With r²SCAN, we obtain for InMoZr2 in P4/mmm, no. 123 a formation energy per atom of -0.3 eV per atom. Calculations on Ag4Al2Y in I4/mmm, no. 139 with r²SCAN yield a calculated band gap of 0.0 eV. With GGA-PBEsol, we obtain for B2CoW2 in Immm, no. 71 a modulus of rigidity of 225 GPa and a Young's modulus of elasticity of 559 GPa. Calculations on cubic perovskite AlO3Y with HSE yield a total magnetic moment per atom of 0.0 μ_B/atom. With spin-polarised G0W0 from HSE06 (with PBEsol+U's spin-orbit coupling added), we obtain for V3MoO6 in R3 a conduction band edge spin splitting (HSE06+G0W0 with SOC) of 0.00 eV, a HSE06+G0W0 band gap with spin-orbit coupling of 2.04 eV and an E(lowest empty d) − E_CBM (G₀W₀/HSE06 + SOC) of 0.00 eV. Calculations on C4F6O4Ru in P-1, no. 2 with r2SCAN+rVV10 yield a formation energy per atom of -1.4 eV per atom. Calculations on GeNTi3 in Cmcm, no. 63 with PBEsol+DMFT at 600 K yield a magnetic-ion character at the poorer band edge in DMFT, set to 0 if gapless or if a wide band determines the gap of 0.00 %. With r²SCAN, we obtain for the (001) surface of Hf3O8Zr in P1, no. 1 a specific surface energy of 1.6 J/m2. Calculations on BiScTe3 in R3m, no. 160 with r2SCAN+D4 yield a calculated band gap of 1.1 eV. With r²SCAN, we obtain for BH4K2 in P2_1/m, no. 11 a mass density of 1.04 g/cm3, an energy above the lowest-energy combination of other phases of 31 meV per atom, a cohesive energy (E_coh) of 2.82 eV per atom and a density of states at the Fermi energy of 0.12 per eV per atom. With spin-polarised G0W0 from HSE06 (with r2SCAN+U's spin-orbit coupling added), we obtain for Ca2O3V in C2/m, no. 12 (start: HSE06) a HSE06+G0W0 band gap with spin-orbit coupling of 4.11 eV, a conduction band edge spin splitting (HSE06+G0W0 with SOC) of 0.00 eV and an E(lowest empty d) − E_CBM (G₀W₀/HSE06 + SOC) of 0.15 eV. With HSE, we obtain for andalusite-type Al2GeO5 a formation energy per atom of -2.6 eV per atom.